{"formula": "amorphous SiO2 with 4.1 OH per nm²", "case": "reaction O-H* + O-V(NMe2)3* → (O)2V(NMe2)2* + HNMe2 (later ligand exchange; following O-H* + V(NMe2)4 → O-V(NMe2)3* + HNMe2; the grafted V is bonded to one O of the surface), 1.45 nm² cell", "xc": "ωB97M-V//r²SCAN+rVV10 with a CCSD(T) cluster correction", "remark": "r2SCAN+rVV10 missed its lab check on barriers; a higher saddle may lie on the way; one patch of a glass that a learned potential made", "energy barrier [eV]": 0.65, "barrier for the back reaction of the adsorbed products [eV]": 0.70, "overall energy barrier including desorption (largest rise from any state to a later one) [eV]": 0.82}